First-principles data

Q: What does r²SCAN with half a core hole give for an O atom (neighbours In at 2.04 Å (which has 5 O), In at 2.12 Å (6 O), In at 2.13 Å (5 O); 2.6 Å from the defect) at an O vacancy (charge +2; the missing O was bonded to 4 In; nearest metals In at 2.3 Å, In at 2.5 Å, In at 2.5 Å, In at 2.6 Å and In at 3.1 Å) in am-In₂O₃ (remark: such values missed their lab check; a learned potential made the glass)?
A: The O K-edge absorption onset shift relative to the same atom without the defect is -0.41 eV and the O K-edge NEXAFS centroid shift referenced to the same atom without the defect is -0.34 eV.

Task: estimate the transition-state theory on RPBE with r²SCAN+rVV10's prefactor result for C/Ir(111) (single adatom) (remark: the same calculation in r2SCAN+rVV10 missed its lab check on barriers).
Answer: single-path hopping rate in the most favourable direction at 25 °C 12 s⁻¹, single-path hopping rate in the most favourable direction at 100 °C 3000 s⁻¹, single-path hopping rate in the most favourable direction at 250 °C 1.7e+06 s⁻¹ and single-path hopping rate in the most favourable direction at 400 °C 5.7e+07 s⁻¹

Task: estimate the rev-vdW-DF2//r²SCAN+rVV10 result for the removal of one surface atom as GeF4(g) on Si₀.₅Ge₀.₅(100)-(2×1), with one H on each dimer atom, after replacing 6.5 H per nm² by F (surface area of 1.23 nm² per cell) (remark: not checked against measurements; a rebuilt layer, which a real surface needn't reach; an upper bound; one random arrangement of the alloy).
Answer: removal energy of the most easily removed site found, with surface species providing any ligands 5.68 eV

Q: What does DFT (r2SCAN) give for hexagonal aluminum nitride (P6₃mc) (wurtzite phase, under uniaxial tensile stress in the [101̄0] direction)?
A: The initial modulus of elasticity is 351 GPa.

Q: What does hybrid DFT (HSE06) give for H interstitial in amorphous Ga-Zn-O (Ga:Zn = 2:1) (EF at CBM, ½H₂ as reference state, 168-atom structure no. 4) (remark: a learned potential made the glass; the activation energy is too high, to judge by measurements)?
A: The E_f + Em (lowest formation energy, long-range migration barrier), q = +1 is 0.93 eV.

Q: What does scalar-relativistic r²SCAN give for a neutral La atom interacting with a neutral Ta atom in vacuum (La → Ta (at rest), vs. E_lab, classical scattering on the repulsive part of V(r), lowest state found) (remark: not checked against measurements)?
A: The nuclear stopping cross-section Sn(E) at E = 177 eV is 482 eV Å², the nuclear stopping cross-section Sn(E) at E = 530 eV is 959 eV Å², the nuclear stopping cross-section Sn(E) at E = 1768 eV is 1860 eV Å² and the nuclear stopping cross-section Sn(E) at E = 5303 eV is 3160 eV Å².

Q: What does ωB97M-V//PBE0-D3(BJ) give for the gas-phase reaction GeMe3(NiPr2) → GeHMe3 + iPrN=CMe2 (remark: not checked against measurements)?
A: The ΔrH(298 K) is 70.7 kJ/mol, the Gibbs free energy of reaction at 298 K and 1 bar is 13 kJ/mol, the Gibbs free energy of reaction at 500 K and 1 bar is -26 kJ/mol and the Gibbs free energy of reaction at 700 K and 1 bar is -64 kJ/mol.

Q: What does r²SCAN on r²SCAN+rVV10 geometries give for the reaction Si-CH3 + H2O → Si-OH + CH4 of one molecule with one Si-CH3 bond in organosilicate glass (SiCOH) with CH3/Si = 1/3 (Si₃₀C₁₀O₅₅H₃₀ model) (scission of one 1.83 Å bond chosen for its low-lying transition state, with 3 O and 1 C around the attacked silicon and 3 H and 1 Si around the leaving carbon, whose other bonds lie 110°, 111° and 112° from it) (remark: not checked against measurements; the glass is a bond-switching model)?
A: The E(pre-reaction complex) − E(empty glass) − E(free molecule) is 0.18 eV.

Q: What does detailed balance with unit sticking on rev-vdW-DF2 give for CO/δ-Ni₂Si(100) (Ni-terminated, axes b < a < c) (remark: this method missed its lab check on binding energies)?
A: The log10 of the rate constant for desorption in s⁻¹ at 200 °C is -3.3, the log10 of the rate constant for desorption in s⁻¹ at 300 °C is 0.0 and the log10 of the rate constant for desorption in s⁻¹ at 400 °C is 2.2.

Task: estimate the hybrid DFT (HSE06) result for Sb on In's site in zinc-blende InAs (F-43m) (charge +2).
Answer: interatomic separation r(Sb-As) for the 4 As atoms closest to Sb 2.63 Å and Sb–As bond-stretching stiffness for each of the 4 As atoms closest to Sb 5.5 eV/Å²

Q: What does DFT (r2SCAN) give for interstitial He at the coherent twin boundary on (112) in Ta (Im-3m) (after sliding sideways from the ideal structure)?
A: The Bader charge of He at the lowest-energy site in the fault is -0.22 e, the nearest-neighbor distance of He at the most stable fault site is 1.972 Å, the Bader charge on He in the bulk-like region far from the fault is -0.22 e, the dNN(He) far from the fault is 1.992 Å and the V_rel (far from the fault) is 5.8 Å³.

Task: estimate the HSE06 + Boltzmann transport with a constant mean free path result for orthorhombic Ga₄NiY (Cmcm) (after r2SCAN structural relaxation, unit cell with a < c < b) (remark: the same calculation in r2SCAN missed its lab check).
Answer: apparent Hall density at T = 295 K based on the magnitude of the average RH 2.45 ×10²² cm⁻³ and Hall mobility per nm of mean free path at 295 K 1.57 cm²/(V s)